Simulation summary

HSE06 on r2SCAN geometries predicts that Si migration by the vacancy mechanism in TiC [Fm-3m] (on C's site, paired with a vacancy of C) (remark: not checked against measurements; a hybrid on so coarse a k-mesh is unreliable in a metal; activation energies built on it missed their lab check) has a migration barrier in all three dimensions of 2.13 eV.
optB86b-vdW on r2SCAN geometries gives Ru migration by the interstitial mechanism in Ti2CN [I41/amd] (an ordered alloy) (remark: not checked against measurements) an E<sub>m</sub> along [100] of 0.75 eV, a migration barrier in all three dimensions of 0.93 eV and a solution energy at the highest saddle point, relative to bulk Ru of 9.56 eV.
DFT (PBEsol) gives a rhodium self-interstitial in cubic RhAl [#221] (remark: the same calculation in r2SCAN missed its lab check on diffusion in compounds) a migration barrier of 0.42 eV and an activation energy for diffusion (formation + migration), stoichiometric crystal at 300 °C of 7.59 eV.
DFT (r2SCAN) gives vacancy-mediated vanadium diffusion on the molybdenum sublattice in cubic Mo [#229] (path: the lowest for long-range travel) a migration barrier of 1.51 eV.
DFT (PBEsol) predicts that Ca migration by the vacancy mechanism in bixbyite In2O3 [Ia-3] (path: the lowest for long-range travel, on In's site, paired with a vacancy of In, charge -4) (remark: the pair may not be bound; not checked against measurements) has a migration barrier of 2.02 eV.
HSE06 on r2SCAN geometries predicts that W<sub>i</sub> migration in trigonal V<sub>2</sub>N [#162] (remark: not checked against measurements; a lower path may be missing; a hybrid on so coarse a k-mesh is unreliable in a metal) has a migration energy in the (001) plane of 2.23 eV.
DFT (r2SCAN) gives F migration by the vacancy mechanism in wurtzite ZnO [P63mc] (path: the lowest for long-range travel within one plane, on O's site, paired with a vacancy of O, charge +1) (remark: not checked against measurements) a migration barrier of 2.36 eV.
hybrid DFT (HSE06) predicts that vacancy-mediated beryllium diffusion on the aluminum sublattice in w-AlN (path: the lowest for long-range travel within one plane, charge -4) (remark: the pair may not be bound; not checked against measurements) has a migration barrier of 2.11 eV.
DFT (PBEsol) predicts that the copper adatom on the aluminum-terminated (11-1) face of CuAl in the C2/m structure (reconstructed within the 1×1 surface cell to the lowest energy found, bulk cell angle β = 125°) (remark: the same calculation in r2SCAN missed its lab check on pure metals' adatoms; another, rearranged cut of this plane is lower; this form of the face wouldn't be stable in equilibrium) has an E<sub>m</sub> (∥ [1-10]) of 1.02 eV, an activation energy for diffusion along [1-10] (formation + migration), stoichiometric crystal at 300 °C of 1.44 eV, a migration energy barrier transverse to [1-10] of 1.14 eV and an E<sub>a</sub> of diffusion ⊥ [1-10], formation energy included, stoichiometric crystal at 300 °C of 1.56 eV.
hybrid DFT (HSE06) predicts that Na migration by the interstitial mechanism in InGaZnO4 [P2/m] (with its cations ordered, path: the lowest for long-range travel along one line, charge +1) (remark: not checked against measurements) has a migration barrier of 0.70 eV.
DFT (PBEsol) predicts that diffusion of the Si self-interstitial along the coincidence interface of tetragonal MoSi2(110) with Ru(0001) (matched at 7:19 surface cells, rotated by 4.2°, Ru strained by 1.6% and 1.3%) (remark: the same calculation in r2SCAN missed its lab check; an idealized interface; metastable, as the host can rebuild around the defect; the defect probably lies lower away from the interface) has an activation energy for migration along [-111] of 1.05 eV, a migration barrier in the plane, perpendicular to [-111] of 1.05 eV, a lowest-direction migration energy relative to bulk of 0.64 eV and a migration barrier in the easiest direction minus the bulk's, plus the segregation energy of -2.74 eV.
optB86b-vdW on r2SCAN geometries predicts that Ag migration by the interstitial mechanism in CoSi2 [Fm-3m] (remark: not checked against measurements; a lower path may be missing) has a migration barrier in all three dimensions of 2.74 eV, a solution energy at the highest saddle point, relative to bulk Ag of 5.05 eV and an E<sub>m</sub> for the direct interstitial mechanism, solute never residing on a host site of 3.31 eV.
DFT (r2SCAN) gives O migration by the vacancy mechanism in zinc-blende ZnS [F-43m] (path: the lowest for long-range travel, on S's site, paired with a vacancy of S, charge +2) (remark: not checked against measurements) a migration barrier of 1.87 eV, a pressure derivative of the migration barrier, dE_m/dP of 12.5 Å^3, a strain derivative of the migration barrier for biaxial strain in the (001) plane (tensile positive), minimum over orientations of -88 meV/%, a highest slope of migration energy vs. tensile biaxial strain in the (001) plane among hop orientations of 4 meV/%, a smallest signed change in migration barrier per unit tensile strain over all orientations, uniaxial stress along [110] of -64 meV/% and an upper limit over orientations of the slope of hopping barrier versus tensile strain, uniaxial loading along [110] of 8 meV/%.
DFT (r2SCAN) gives vacancy-mediated palladium diffusion on the iridium sublattice in fcc Ir [#225] (path: the lowest for long-range travel) a migration barrier of 2.66 eV.
hybrid DFT (HSE06) gives Zr<sub>i</sub> migration in diamond-cubic Ge [#227] (path: the lowest for long-range travel, charge +2) a migration barrier of 1.65 eV.
DFT (r2SCAN) predicts that H<sub>i</sub> migration in body-centered cubic Ta (path: the lowest for long-range travel) has a migration barrier of 0.19 eV.
DFT (r2SCAN) gives diffusion of the interstitial Cu along the Σ13 (510)[001] symmetric tilt grain boundary in rock-salt TiN (remark: not checked against measurements) an activation energy for migration along [001] of 0.58 eV.
PBEsol on r2SCAN geometries predicts that Ru<sub>i</sub> migration in tetragonal IrO<sub>2</sub> [#136] (remark: not checked against measurements) has an E<sub>m</sub> along [001] of 0.05 eV, a migration barrier in all three dimensions of 1.47 eV and a solution energy at the highest saddle point, relative to bulk Ru of 5.05 eV.
DFT (PBEsol) gives vacancy-mediated tin diffusion on the gallium sublattice in beta-Ga<sub>2</sub>O<sub>3</sub> [#12] (path: the lowest for long-range travel along one line, charge -2) (remark: depends on the cell's size; not checked against measurements) a migration barrier of 2.83 eV, a pressure derivative of the migration barrier, dE_m/dP of 1.4 Å^3, a strain derivative of the migration barrier for biaxial strain in the (001) plane (tensile positive) of 81 meV/% and a dE_m/dε (uniaxial stress ∥ [100], tensile ε > 0) of 96 meV/%.
DFT (PBEsol) gives W adatom on W(110) (bcc) (bulk-truncated surface) (remark: the same calculation in r2SCAN missed its lab check) an E<sub>m</sub> (∥ [001]) of 0.97 eV, a total diffusion barrier along [001] (formation energy plus migration barrier) of 2.36 eV, a migration energy barrier transverse to [001] of 0.97 eV and a Q (E<sub>form</sub> + E<sub>mig</sub>, diffusion ⊥ [001]) of 2.36 eV.
PBEsol on r2SCAN geometries gives Mn migration by the interstitial mechanism in TiAlN2 [I41/amd] (an ordered alloy) (remark: not checked against measurements) a migration barrier in all three dimensions of 0.66 eV and a solution energy at the highest saddle point, relative to bulk Mn of 8.00 eV.
RPBE gives a surface Si vacancy on Lu/Si-terminated LuSi(001) (CrB structure) (bulk-truncated surface) (remark: the same calculation in r2SCAN missed its lab check on pure metals' adatoms; this ideal face wouldn't be stable in equilibrium) an E<sub>m</sub> (∥ [100]) of 1.17 eV, an activation energy for diffusion along [100] (formation + migration), stoichiometric crystal at 300 °C of 2.09 eV, a migration energy barrier transverse to [100] of 2.03 eV and an E<sub>a</sub> of diffusion ⊥ [100], formation energy included, stoichiometric crystal at 300 °C of 2.95 eV.
DD-PBE0 gives diffusion of the interstitial H in bulk diamond-cubic Si (defect charge 0) (remark: not checked against measurements) a migration energy of 0.39 eV.
PBEsol on r2SCAN geometries gives Al<sub>i</sub> migration in hexagonal TaB<sub>2</sub> [#191] (remark: not checked against measurements) a migration energy in the (001) plane of 3.39 eV, an upper bound on the 3D migration barrier of 4.08 eV, a solution energy at the highest saddle point, relative to bulk Al of 11.74 eV, a true interstitial energy above the ground-state configuration on a host lattice site of 3.08 eV and an E<sub>m</sub> for the direct interstitial mechanism, solute never residing on a host site of 0.77 eV.
DFT (r2SCAN) predicts that Co migration by the vacancy mechanism in TiTaN2 [I41/amd] (an ordered alloy, on N's site, paired with a vacancy of N) (remark: not checked against measurements; activation energies built on it missed their lab check) has a migration barrier in all three dimensions of 2.52 eV and a highest saddle-point energy for solute jumps, relative to the most stable solute–vacancy pair of 2.04 eV.
DFT (PBEsol) gives F migration by the vacancy mechanism in hexagonal La2O3 [P-3m1] (path: the lowest for long-range travel within one plane, on O's site, paired with a vacancy of O, charge +3) (remark: the pair may not be bound; not checked against measurements) a migration barrier of 0.66 eV.
RPBE on r2SCAN geometries gives Ru<sub>i</sub> migration in tetragonal Mo<sub>2</sub>N [#141] (remark: not checked against measurements; the host's order may not be its lowest; the perfect host can distort, which makes this less sure; the ideal crystal is unstable in this method; a lower, rearranged form of the interstitial may be missing; a lower, disordered structure isn't counted) a migration barrier in all three dimensions of 1.30 eV and a solution energy at the highest saddle point, relative to bulk Ru of 6.06 eV.
DFT (r2SCAN) gives Ti migration by the interstitial mechanism in WN [Pm-3m] (remark: not checked against measurements; a lower path may be missing) a migration barrier in all three dimensions of 6.30 eV and a solution energy at the highest saddle point, relative to bulk Ti of 3.70 eV.
DFT (PBEsol) predicts that vacancy-mediated zinc diffusion on the aluminum sublattice in fcc Al (path: the lowest for long-range travel) has a migration barrier of 0.56 eV.
DFT (PBEsol) predicts that the Si adatom on Si-terminated W5Si3-type W5Si3(110) (top atoms shifted to the lowest form found in the cut's own cell) (remark: the same calculation in r2SCAN missed its lab check on pure metals' adatoms) has an E<sub>m</sub> (∥ [001]) of 0.63 eV, an activation energy for diffusion along [001] (formation + migration), stoichiometric crystal at 300 °C of 1.55 eV, a migration energy barrier transverse to [001] of 0.91 eV and an E<sub>a</sub> of diffusion ⊥ [001], formation energy included, stoichiometric crystal at 300 °C of 1.84 eV.
DFT (PBEsol) predicts that Si on Ni's site paired with one Ni vacancy in NiSi [Pnma] (remark: the same calculation in r2SCAN missed its lab check on diffusion in compounds; a lower path may exist) has a migration energy along the c axis of 2.27 eV, an activation enthalpy for diffusion parallel to c, ΔH<sub>f</sub> + ΔH<sub>m</sub>, at stoichiometry and 300 °C of 5.72 eV and a migration barrier along the c axis relative to the lowest metastable state on the path of 2.16 eV.
DFT (r2SCAN) gives vacancy-mediated arsenic diffusion on the nitrogen sublattice in β-Si<sub>3</sub>N<sub>4</sub> (path: the lowest for long-range travel along one line, charge +1) (remark: not checked against measurements) a migration barrier of 4.89 eV, a pressure derivative of the migration barrier, dE_m/dP of 2.3 Å^3, a strain derivative of the migration barrier for biaxial strain in the (001) plane (tensile positive) of -43 meV/%, a smallest signed change in migration barrier per unit tensile strain over all orientations, uniaxial stress along [100] of -155 meV/% and an upper limit over orientations of the slope of hopping barrier versus tensile strain, uniaxial loading along [100] of 84 meV/%.